First-principles data

B1 Sb1, atomically thin sheet, 2L, θ = 180°, Sb-over-hollow registry | rev-vdW-DF2 | work function 4.9 eV
SbGaSe2Te, sheet, two layers, turned 180°, Se over Se | LDA (remark: doubtful) | work function 4.5 eV
MnS2, sheet, two layers, turned 180°, S over S | LDA | work function 6.0 eV
Nb1 S2, atomically thin sheet, bilayer, parallel stacking, S over S | PBE+D3(BJ) | work function 6.1 eV
Hf1 S1 Te1, atomically thin sheet, bilayer, 180° twist, S on top of Te | PBE+D3(BJ) (remark: doubtful) | work function 4.7 eV
S2 Ta1, atomically thin sheet, 2L, θ = 180°, S-over-hollow registry | r2SCAN | work function 6.1 eV
TaSSe, sheet, two layers, turned 180°, Se over S | LDA (remark: doubtful) | work function 6.0 eV
SnSTe, sheet, two layers, parallel, Te over Sn | r2SCAN+rVV10 (remark: doubtful) | work function 5.8 eV
Br2 Fe1, atomically thin sheet | rev-vdW-DF2 | work function 5.4 eV
CoO2, sheet | rev-vdW-DF2 | work function 7.9 eV
Te2 Zr1, atomically thin sheet, bilayer, 0° twist, Te atop Zr | LDA | work function 5.2 eV
C, atomically thin sheet, bilayer, parallel stacking, C over C | rev-vdW-DF2 (remark: doubtful) | work function 4.4 eV